Simulation summary

Q: What does r2SCAN give for Ca2CdAs2 [Cmc21]?
A: The orientationally averaged clamped-ion permittivity is 9.20, the isotropic average of the static dielectric tensor is 16.9, the mean polar phonon frequency is 27 meV and the average phonon energy is 18 meV.

Measurements on Ba0.5Sr0.5TiO3 (alloy, Pm-3m) find an electronic permittivity of 5.37 (298 K, square of refractive index, film deposited at 0% OMR, refractive index squared).
Q: What does r2SCAN give for BaSrTi2O6 [I4mm]?
A: The orientationally averaged clamped-ion permittivity is 5.50, the mean polar phonon frequency is 78 meV and the average phonon energy is 39 meV.

Q: What does r2SCAN give for SrNiC2 [Amm2]?
A: The orientationally averaged clamped-ion permittivity is 10.92.

Task: estimate the r2SCAN result for BaSbF5 [Pbcm].
Answer: orientationally averaged clamped-ion permittivity 2.50, isotropic average of the static dielectric tensor 7.6, mean polar phonon frequency 43 meV and average phonon energy 28 meV